Computed values

We ran RPBE//rev-vdW-DF2 on the surface reaction Cu(CH₃N(CH₃)CH₂C(CH₃)O)_ads → Cu_ads + CH₃N(CH₃)CH₂C(CH₃)O_ads on Cu(111) (remark: this method puts whole depositions too far uphill) and found that its reaction energy (each species adsorbed separately) is 0.95 eV.

We ran RPBE//rev-vdW-DF2 on the reaction MoO2(acac)2* + O* → MoO2(acac)* + CH3C(O)2CHC(CH3)O* on Mo(111) (acac: acetylacetonate) (remark: this method puts whole depositions too far uphill) and found that its reaction energy (each species adsorbed separately) is -0.52 eV.

When the reaction aniline → NHPh* + H* (by N-H scission, opening one of the surface's Si-N bonds) on β-Si₃N₄(0001) terminated with 6.0 Cl/nm² and 6.0 NH/nm² (simulation cell cross-section 1.50 nm²) is calculated with r²SCAN+rVV10 (remark: not checked against measurements), the reaction energy (from the separated reactants to the adsorbed products) is 0.95 eV.

We ran rev-vdW-DF2 on ring cleavage of surface-bound cyclo[CCCH(O)CHCH] to give the open-chain species CCHCHCH(C)O* on Ru(101̄1) (remark: not checked against measurements) and found that its reaction energy (each species adsorbed separately) is -0.76 eV.

When the reaction O-H* + Mo(C6H6)2 → O-Mo(C6H6)(C6H6·H)* on Cu₂O(100) with bridging OH at an areal density of 5.6/nm², standing in for copper's native oxide (simulation cell cross-section 1.43 nm²) is calculated with HSE06-D3(BJ)//r²SCAN+rVV10 (remark: not checked against measurements; a structure isn't fully relaxed), the reaction energy (from the separated reactants to the adsorbed products) is 0.09 eV.

When the reaction O-H* + HfCp2Cl2 → O-Hf(C5H5)2Cl* + HCl (HfCp2Cl2 = dichlorobis(cyclopentadienyl)hafnium) at a full inhibitor layer of (dimethylamino)trimethylsilane (bound by SiMe3(NMe2) + H* → SiC3H9* + C2H7N; 2.5 per nm²), less one molecule per cell, on amorphous HfO₂ with 6.7 OH per 100 Å² of surface (simulation cell cross-section 1.19 nm²) is calculated with r²SCAN+rVV10 (remark: not checked against measurements; one patch of a glass that a learned potential made), the reaction energy (from the separated reactants to the separated products) is 0.07 eV.

When dissociation of adsorbed cyclo[CH₂CH₂CH₂CH₂CH₂CH₂] into cyclo[CH₂CH₂CH₂CH₂CH₂CH]* and H* on Ni(111) is calculated with rev-vdW-DF2 (remark: not checked against measurements), the reaction energy (each species adsorbed separately) is 0.25 eV.

We ran HSE06-D3(BJ)//r²SCAN+rVV10 on the reaction Mo(PhEt)2 → Mo(PhEt)* + PhEt (Mo(PhEt)2 = bis(ethylbenzene)molybdenum) on AlN(0001), with NH2 on three in four of the top Al atoms and NH3 on the rest (1.00 nm² cell) (remark: not checked against measurements; a structure isn't fully relaxed; its electronic state is in doubt; the polar slab has an unscreened field) and found that its reaction energy (from the separated reactants to the separated products) is 1.00 eV.